2H-NbTe2 in P63/mmc by r2SCAN+rVV10 → shear modulus 22 GPa, Young's modulus 53 GPa
cubic VRuAs in F4̄3m by DFT (r2SCAN) → shear modulus 63 GPa, Young's modulus 170 GPa
orthorhombic CuSbSe in Pmn2₁ by DFT (r2SCAN) → shear modulus 22 GPa, Young's modulus 60 GPa
rhombohedral BaO in R3̄ by DFT (r2SCAN) → shear modulus 6 GPa, Young's modulus 18 GPa; vs observed: BaO (rock salt, Fm-3m): shear modulus 36.7 GPa (280 K, adiabatic, Hill average of single-crystal constants, ultrasonic pulse)
Mo3Fe2SiC in Fd-3m by DFT (r2SCAN) → shear modulus 151 GPa, Young's modulus 381 GPa
monoclinic Y₄Fe₆NiSi₉ in C2 by DFT (r2SCAN) → shear modulus 74 GPa, Young's modulus 184 GPa
tetragonal HfCuGeAs in P4/nmm by DFT (r2SCAN) → shear modulus 75.3 GPa, Young's modulus 189 GPa
Sc16MgIrGa6Al8 in Fm-3m by DFT-PBEsol → shear modulus 40 GPa, Young's modulus 104 GPa
trigonal K₃Mg₃Co₅Ir₄O₂₄ in P312 by r2SCAN+rVV10 → shear modulus 23 GPa, Young's modulus 60 GPa
HgSeS3 in P31 by DFT (r2SCAN) → shear modulus 9 GPa, Young's modulus 23 GPa
Zr2Nb6Fe11 in P-6m2 by DFT (r2SCAN) → shear modulus 83 GPa, Young's modulus 211 GPa
cubic Cu₂Th₂O₇ in Fd3̄m by r2SCAN+U → shear modulus 71 GPa, Young's modulus 186 GPa
tetragonal MnFeRu₄SnSb in P4/mmm by DFT (r2SCAN) → shear modulus 107 GPa, Young's modulus 276 GPa
monoclinic BiFeO₄ in P2/c by r2SCAN+U → shear modulus 73 GPa, Young's modulus 191 GPa
hexagonal Os₆PtB₇ in P6̄m2 by DFT (r2SCAN) → shear modulus 198.4 GPa, Young's modulus 502 GPa
monoclinic Ni₂Pd₁₆B₃ in C2/m by DFT (r2SCAN) → shear modulus 46 GPa, Young's modulus 127 GPa